Simulation summary

| compound | system | method | remark | result |
|---|---|---|---|---|
| amorphous SiO$_{2}$ with a surface OH concentration of 4.1 × 10¹⁴ cm⁻² | etch step (*O)3SiF + HBr(g) → (*O)2SiBrF + *OH (HBr breaking the Si-O back bond), Si site with initial bond lengths Si-F 1.56 Å and Si-O 1.61, 1.62, 1.63 Å, breaking the 1.63 Å bond, 1.45 nm² cell | r2SCAN+rVV10 | one patch of a glass that a learned potential made; one site of one small amorphous model; the surface is metastable, as it has a lower form | zero-point energy term ΔZPE in the reaction barrier from the adsorbed state 0.08 eV; ZPE(TS) − ZPE(separated reactants) 0.11 eV; vibrational zero-point correction to ΔE$_{ads}$ of the unreacted molecule 0.03 eV; zero-point energy correction to the reaction energy relative to the separated reactants 0.12 eV |
| otherwise hydrogen-covered silicon (001)-(2×1) surface | reaction C2H4(g) → C2H4* (addition to dangling bonds; one C atom bonds to each site) at the two atoms of one dimer (bare Si and bare Si), cell cross-section 2.36 nm² parallel to the surface | r2SCAN+rVV10 | - | ZPE shift of the forward reaction barrier, from the adsorbed state -0.01 eV; ΔZPE of the transition state relative to the separated reactants 0.05 eV; zero-point vibrational contribution to ΔE$_{ads}$ in the pre-reaction state 0.06 eV; ZPE correction to the reaction energy, separated reactants → product 0.10 eV |